Computed values

* CHCHC(ads) → CHC(ads) + CH(ads) on Ru(0001): rev-vdW-DF2 (remark: not checked against measurements) ΔE_rxn (species adsorbed separately) -0.29 eV
* surface step MoO2F2* + Zn* → MoO2F* + ZnF* on the (110) face of molybdenum: RPBE//rev-vdW-DF2 (remark: this method puts whole depositions too far uphill) ΔE_rxn (species adsorbed separately) 0.09 eV